Calculated properties

When the antimony–carbon complex (Sb(Si)–C(Si)) in Si (charge -1, Cs but nearly C3v symmetry, local vibrational mode: the highest of 2) is calculated with DFT-r2SCAN, the isotope shift of the harmonic wavenumber (¹³C in place of ¹²C at the defect's C) is -24.5 cm-1.
When the nitrogen–carbon complex (N(O)–C(Si)) in alpha-quartz SiO₂ (space group P3₂21) (charge -1, C1 symmetry, local vibrational mode: the highest of 4, shared by the defect's C and N) is calculated with DFT-r2SCAN (remark: its lab check passed, but had no case like this; the structure may be metastable in r2SCAN), the isotope shift of the harmonic wavenumber (¹⁵N in place of ¹⁴N at the defect's N) is -28.5 cm-1 and the isotope shift of the harmonic wavenumber (¹³C in place of ¹²C at the defect's C) is -15.9 cm-1.
We ran DFT-r2SCAN on the hydrogen–tantalum complex (Hᵢ–Ta(Hf)) in ZrHfO₄ (space group Pc) (polar orthorhombic phase, Hf and Zr in alternate (001) planes, charge 0, C1 symmetry, local vibrational mode: the 2nd highest of 3) and found that its isotope shift of the harmonic wavenumber (D in place of the defect's H) is -338.2 cm-1 and its harmonic H/D wavenumber ratio (D in place of the defect's H) is 1.364.
We ran DFT-r2SCAN on the hydrogen–nitrogen complex (Hᵢ–N(O)) in monoclinic HfO₂ (space group P2₁/c) (charge +2, at a 3-fold site of O, C1 symmetry, local vibrational mode: the 3rd highest of 3, mainly a stretch of O-N) (remark: its lab check passed, but had no case like this) and found that its isotope shift of the harmonic wavenumber (D in place of the defect's H) is -7.6 cm-1, its harmonic H/D wavenumber ratio (D in place of the defect's H) is 1.009, its isotope shift of the harmonic wavenumber (¹⁵N in place of ¹⁴N at the defect's N) is -13.9 cm-1 and its isotope shift of the harmonic wavenumber (¹⁸O in place of ¹⁶O at an O 1.49 Å from the defect's N) is -17.1 cm-1.
When a vacancy of B next to interstitial H in h-BN (space group P63/mmc) (at the measured lattice, charge -2, C1 symmetry, local vibrational mode: the only one, mainly a stretch of N-H) is calculated with DFT-r2SCAN (remark: the structure may be metastable in r2SCAN; rough, as the stretch pulls hard on its neighbours), the isotope shift of the harmonic wavenumber (D in place of the defect's H) is -713.0 cm-1, the harmonic H/D wavenumber ratio (D in place of the defect's H) is 1.354 and the isotope shift of the harmonic wavenumber (¹⁵N in place of ¹⁴N at an N 1.06 Å from the defect's H) is -6.8 cm-1.
When the carbon–aluminum complex (Cᵢ–Al(Si)) in 4H-SiC (4H polytype, charge -1, Cs symmetry, local vibrational mode: the 2nd highest of 2, in a phonon gap) is calculated with DFT-r2SCAN (remark: its lab check passed, but had no case like this), the isotope shift of the harmonic wavenumber (¹³C in place of ¹²C at the defect's C) is -4.4 cm-1.
When the hydrogen–silicon complex (Hᵢ–Si(In)) in cubic In₂O₃ (charge +2, C1 symmetry, local vibrational mode: the 3rd highest of 7, a bend or wag of H across its bond to O) is calculated with DFT-r2SCAN, the isotope shift of the harmonic wavenumber (D in place of the defect's H) is -250.9 cm-1, the harmonic H/D wavenumber ratio (D in place of the defect's H) is 1.365 and the isotope shift of the harmonic wavenumber (¹⁸O in place of ¹⁶O at an O 0.98 Å from the defect's H) is -2.2 cm-1.
We ran DFT-r2SCAN on the silicon–aluminum complex (Si(Ga)–Al(Ga)) in ZnGaInO₄ (space group P2/m) (Ga and Zn ordered in rows, charge +1, C1 but nearly Cs symmetry, local vibrational mode: the 5th highest of 6) (remark: its lab check passed, but had no case like this) and found that its isotope shift of the harmonic wavenumber (³⁰Si in place of ²⁸Si at the defect's Si) is -4.2 cm-1 and its isotope shift of the harmonic wavenumber (¹⁸O in place of ¹⁶O at an O 1.74 Å from the defect's Al) is -23.7 cm-1.
When boron at an interstitial site (Bᵢ) in zincblende SiGe (an ordered alloy, charge -1, Cs symmetry, local vibrational mode: the 2nd highest of 5 found about its light atoms) is calculated with DFT-r2SCAN (remark: the defect has a further local mode, which wasn't calculated; may depend on the cell's size and k-points), the isotope shift of the harmonic wavenumber (¹⁰B in place of ¹¹B at the defect's B) is 25.8 cm-1.
We ran DFT-r2SCAN on the silicon–phosphorus complex (Si(In)–P(In)) in InP (charge +1, Cs symmetry, local vibrational mode: the highest of 10 found about its light atoms, mainly a stretch of P-Si) (remark: the defect has a further local mode, which wasn't calculated; further local modes may be missing) and found that its isotope shift of the harmonic wavenumber (³⁰Si in place of ²⁸Si at the defect's Si) is -9.0 cm-1.
When the hydrogen–carbon complex (Hᵢ–C(Ge)) in Ge (at the measured lattice, charge -1, C3v symmetry, local vibrational mode: the 4th highest of 4) is calculated with DFT-r2SCAN, the isotope shift of the harmonic wavenumber (D in place of the defect's H) is -12.8 cm-1, the harmonic H/D wavenumber ratio (D in place of the defect's H) is 1.033 and the isotope shift of the harmonic wavenumber (¹³C in place of ¹²C at the defect's C) is -13.5 cm-1.
When the nitrogen–germanium complex (Nᵢ–Ge(Ga)) in GaN (charge 0, Cs symmetry, local vibrational mode: the 2nd highest of 5, mostly of atoms other than the defect's N) is calculated with DFT-r2SCAN, the isotope shift of the harmonic wavenumber (¹⁵N in place of ¹⁴N at the defect's N) is -1.3 cm-1 and the isotope shift of the harmonic wavenumber (¹⁵N in place of ¹⁴N at an N 1.43 Å from the defect's N) is -27.1 cm-1.
We ran DFT-r2SCAN on the carbon–carbon complex (C(O)–C(O)) in alpha-Al₂O₃ (charge -1, C1 symmetry, local vibrational mode: the highest of 2) (remark: its lab check passed, but had no case like this) and found that its isotope shift of the harmonic wavenumber (¹³C in place of ¹²C at both of the defect's C) is -29.4 cm-1.
We ran DFT-r2SCAN on the hydrogen–silicon complex (Hᵢ–Si(Zr)) in m-ZrO₂ (charge +1, C1 symmetry, local vibrational mode: the highest of 6, mainly a stretch of O-H) (remark: rough, as the stretch pulls hard on its neighbours) and found that its isotope shift of the harmonic wavenumber (D in place of the defect's H) is -884.9 cm-1, its harmonic H/D wavenumber ratio (D in place of the defect's H) is 1.372 and its isotope shift of the harmonic wavenumber (¹⁸O in place of ¹⁶O at an O 0.99 Å from the defect's H) is -11.0 cm-1.
When oxygen at an interstitial site (Oᵢ) in β-Si₃N₄ (charge +1, C1 symmetry, local vibrational mode: the only one, mainly a stretch of N-O) is calculated with DFT-r2SCAN, the isotope shift of the harmonic wavenumber (¹⁸O in place of ¹⁶O at the defect's O) is -40.2 cm-1 and the isotope shift of the harmonic wavenumber (¹⁵N in place of ¹⁴N at an N 1.32 Å from the defect's O) is -17.1 cm-1.
When boron at an interstitial site (Bᵢ) in cubic diamond (C) (charge +1, Cs but nearly C2v symmetry, local vibrational mode: the 2nd highest of 2) is calculated with DFT-r2SCAN (remark: the structure may be metastable in r2SCAN), the isotope shift of the harmonic wavenumber (¹⁰B in place of ¹¹B at the defect's B) is 33.1 cm-1 and the isotope shift of the harmonic wavenumber (¹³C in place of ¹²C at a C 1.44 Å from the defect's B) is -19.3 cm-1.